At the PBEsol level, the Gd_C defect in diamond (carbon) (q = -1) (remark: from a small supercell, whose images affect the defect strongly) shows a Gd–C interatomic distance (4 closest C neighbours) of 1.99 Å and a Gd–C bond-stretching force constant (4 nearest C neighbours) of 30.1 eV/Å². According to rev-vdW-DF2//r²SCAN+rVV10, the removal of one surface atom as GeCl(g) on HCl-covered Ge(100), 3.1 molecules/nm² adsorbed on the clean p(2×2) buckled-dimer reconstruction (periodic surface cell, 1.28 nm² in area) (remark: not checked against measurements; an upper bound) has a minimum removal energy over the sites sampled, any ligands coming from the surface of 4.34 eV. At the r2SCAN level, interstitial Ag in wurtzite GaN (P63mc) (net spin 1 μB at charge +2 and 0 μB at charge +1) (remark: one charge would lose its carrier to a band; such energies were too low in their lab check) shows a vertical emission energy for radiative electron capture at charge state +2 of 2.09 eV and a vertical absorption energy for exciting a valence band electron to the defect at charge +2 of 0.28 eV. At the r²SCAN + SOC level, ε-Sn2Au (r2SCAN-optimized geometry with lattice parameters a < b < c) shows a ballistic conductance per unit area across the (111) plane of 0.261 ×10¹⁵ S/m². According to r2SCAN, a single Cl atom inserted into amorphous Ti42Si8N50 (averaged over cells) (remark: not checked against measurements; the glass itself settled at a saddle, which makes this unsure; a learned potential made the glass) has a zero-point correction to the activation energy of permeation (from Cl2 gas) of 0.03 eV. According to scalar-relativistic Hartree-Fock, an isolated neutral Al–Pd atom pair (lowest-lying state found, measured from the free-atom dissociation limit) (remark: not checked against measurements) has a pair potential V(r) at r = 0.5 Å of 1135.3 eV, a pair potential V(r) at r = 0.6 Å of 647.9 eV, a pair potential V(r) at r = 0.7 Å of 392.4 eV, a pair potential V(r) at r = 0.8 Å of 246.8 eV, a pair potential V(r) at r = 0.9 Å of 157.0 eV and a pair potential V(r) at r = 1 Å of 99.17 eV. According to a collision-limit estimate on PBE0-D3(BJ), the gas-phase reaction YCl3(NH2Me) → YCl3 + MeNH2 (remark: not checked against measurements) has an upper-limit estimate of log10(k∞ / s⁻¹) at T = 200 °C of 0.7, an upper-limit estimate of log10(k∞ / s⁻¹) at T = 300 °C of 3.7 and an upper-limit estimate of log10(k∞ / s⁻¹) at T = 400 °C of 5.8. According to harmonic transition-state theory on RPBE//rev-vdW-DF2, surface decomposition of NiI2* to NiI* + I* on the Si termination of NiSi2(111) has a log10(k1/s⁻¹), forward step, T = 200 °C of 10.5, a log10(k1/s⁻¹), forward step, T = 300 °C of 10.8, a log10(k1/s⁻¹), forward step, T = 400 °C of 11.1 and a lg(k_rev/s⁻¹) at 300 °C, site-normalised, unit coverages of 6.6. According to r²SCAN + transition-state theory with a kT/h prefactor, a silicon dangling bond back-bonded to three silicon atoms near the interface of HfO2 with Si(001) (0.6 Å into the Si from interface 1, the upper (001) face of Si against HfO2, total charge 0, reaction: Si• + H2 → Si-H + H) (remark: one path at one site in one model; the released atom ends up bonded, not free; the same calculation in HSE06 missed its lab check) has a log10 kf (kf in s⁻¹, ZPE-corrected) at 125 °C of 1.7, a log10 kf (kf in s⁻¹, ZPE-corrected) at 400 °C of 6.5, a base-10 logarithm of the reverse rate constant (s⁻¹) including zero-point energy at 125 °C of 5.2 and a base-10 logarithm of the reverse rate constant (s⁻¹) including zero-point energy at 400 °C of 8.6. According to r²SCAN ΔSCF on HSE06 geometries, an Al atom (bonded to 4 O at 1.85 to 1.92 Å; 2.0 Å from the defect's centre; 4.6 Å into the amorphous Al2O3 from the interface) at an O vacancy (charge 0; 4.5 Å into the amorphous Al2O3 from the interface) in a stack of Al2O3 on cation-terminated In0.5Ga0.5As(001) (remark: atoms' shifts narrowly missed their lab check; one small model of the interface; the alloy is an ordered stand-in; the frozen core made Al's shifts 12% off in test molecules) has an Al 2p core-level shift (CLS) referenced to the same atom in the defect-free cell of -0.56 eV. According to transition-state theory on optB88-vdW//r²SCAN+rVV10, aniline adsorbed on amorphous Si2N2O substrate exposing 1.7 NH2, 3.4 OH and 3.4 NH sites per square nanometer (cell footprint 1.18 nm², gas pressure set to 10 Pa) (remark: not checked against measurements; one patch of a glass that a learned potential made; the slab has a lower form) has a log10(equilibrium coverage) of the molecularly adsorbed species at 250 °C, as a fraction of sites and with reactions neglected of -5.0. At the r2SCAN level, a free-standing 1.98 nm thick (111) film of TiSi2 (Fddd) (with a the shortest axis and c the longest, 32 atomic layers, both faces Si-terminated and cut 0.28 Å above the next Si layer) (remark: not checked against measurements; partly reconstructed from the ideal cut) shows a per-atom excess energy E_exc vs. bulk (0 K, extra atoms vs. diamond Si) of 0.175 eV/atom and a surface energy per nominal area at 0 K (excess atoms referenced to diamond-cubic Si) of 1.99 J m⁻². According to r²SCAN-D4//PBE0-D3(BJ), the gas-phase reaction [TiBr4]2 → 2 TiBr4 (remark: not checked against measurements; the dimer is a loose pair) has a dissociation enthalpy at 298 K of 8.8 kJ/mol. At the ωB97M-V/SMD//B3LYP-D4 with no outer waters level, aqueous [PtCl2(OH)3(H2O)]⁻ (octahedral, singlet) shows an ε_HOMO of -9.631 eV, an ε_LUMO (orbital may be diffuse) of -0.039 eV, a solvation free energy (continuum model) of -295.4 kJ/mol and a μ (center-of-mass origin) of 8.00 D. According to ωB97M(2)//PBE0-D3(BJ), the gas-phase reaction AlHMe2 → AlMe + CH4 (remark: not checked against measurements) has an enthalpy of activation at 298 K (one step) of 319.0 kJ/mol. According to PBEsol ΔSCF on r²SCAN+rVV10 geometries, a C atom (bonded to 3 H and Al, and to Ni of the surface; C-Al 2.08 Å, C-surface Ni 2.20 Å) of intact adsorbed AlMe3 on bare Pnma-NiSi(010) (shortest cell edge along b) (surface concentration Γ = 0.89 nm⁻²) (remark: its lab check passed, but had no case like this; the thin slab distorts; the surface is metastable, as it has a lower form; at best metastable, as a reacted form is lower) has a C 1s binding energy (referenced to the Fermi level, calibrated to one measured line) of 283.68 eV. At the PBEsol (partly with r²SCAN force constants) + T-matrix and Boltzmann transport level, the P_Hf defect in baddeleyite-type hafnium dioxide (defect charge +1, P in a relaxed off-site position, scattering by free carriers excluded, 1e20 defects per cm³, mean over crystal directions) (remark: the same calculation in r2SCAN missed its lab check on dopants that give free carriers; the defect's scattering is probably a little low; the host's anharmonic force constants fit less well than usual) shows a phonon thermal conductivity at 300 K with defect-induced force-constant changes but no mass difference of 8.65 W m-1 K-1. At the transition-state theory with Eckart tunneling on ωB97M-V//ωB97X-D3(BJ) level, HfI4 + N2H4 → Hf(NH2NH)I3 + HI (gas-phase protonolysis) (remark: this method missed its lab check on rates) shows a base-10 logarithm of the high-pressure-limit probability of reaction per collision at 100 °C of -3.6, a base-10 logarithm of the high-pressure-limit probability of reaction per collision at 200 °C of -3.8, a base-10 logarithm of the high-pressure-limit probability of reaction per collision at 300 °C of -3.9 and a base-10 logarithm of the high-pressure-limit probability of reaction per collision at 400 °C of -3.9. At the r2SCAN level, molecular O2 trapped interstitially in an amorphous In/Ga/Zn oxide, In:Ga:Zn = 1:1:2 (site bordering a void, geometry at charge 0: spin-triplet O2, both O atoms without metal bonds) (remark: a learned potential made the glass; not checked against measurements, and a related check on crystals missed; one site in one model) shows an effective electron–electron correlation energy U of -0.08 eV. According to r²SCAN on HSE06 geometries, the V_N–H_i pair in AlN (aluminium nitride) (charge -1, spin 1/2, about C1 symmetry, nucleus: N with 4 Al at 1.87 to 1.92 Å, 4.8 Å from the atom with the most spin) has a ¹⁴N NQCC of -0.14 MHz and a net spin within the atom's Voronoi cell of 0.050 electrons. According to B2GP-PLYP-D3(BJ)//ωB97X-D3(BJ), the gas-phase electron-impact dissociative ionization MoSCl2 + e⁻ → Cl⁺ + MoSCl + 2e⁻ (remark: not checked against measurements; spin-contaminated) has a thermochemical threshold Eth(0 K) of 17.11 eV. At the ωB97M-V/C-PCM//B3LYP-D4 level, the breaking of the Si-N bond by OH⁻(aq) in SiN_x modeled as the cluster Si(NH2)3-NHSi(NH2)3 (with 3 extra explicit water molecules and 1 M etchant, via an associative route) (remark: this method missed its lab check) shows a Gibbs free energy of the reactant complex relative to the separated reactants at 25 °C of 36.6 kJ/mol, a relative Gibbs energy of TS1 (Si-O formation, 25 °C, separated reactants taken as zero) of 84.7 kJ/mol, a ΔG of the first intermediate (adduct) vs. separated reactants at 25 °C of 56.4 kJ/mol, a Gibbs free energy of the second intermediate (adduct) relative to the separated reactants at 25 °C of 32.5 kJ/mol, a ΔG(TS3, H transfer) vs. separated reactants at 25 °C of 72.2 kJ/mol and a free energy of adduct intermediate IM3 with respect to the isolated reactants at 25 °C of 74.6 kJ/mol. At the PBEsol on rescaled r²SCAN geometries level, the B_i defect in Ni3Al (trinickel aluminide) (#221) (energetically preferred site, surrounded by 6 Ni, B chemical potential set by rhombohedral α-B) (remark: not checked against measurements; run without spin, though r2SCAN would give the crystal moments) shows a solution energy E_sol excluding zero-point energy of -1.00 eV. At the r2SCAN level, an O atom (bonded to 2 In and 1 Ga; 3.91 Å from the defect) at interstitial H (charge +1; as a hydroxyl; nearest metals Ga at 2.3 Å, Ga at 2.5 Å, Ga at 2.6 Å, In at 2.7 Å and In at 3.5 Å) in amorphous oxide with a metal composition of In:Ga:Zn = 2:2:1 (remark: such values missed their lab check; a learned potential made the glass; includes a lasting rearrangement of the glass) shows a nuclear quadrupole coupling constant C_Q of ¹⁷O of 5.43 MHz and a ηQ of 0.38.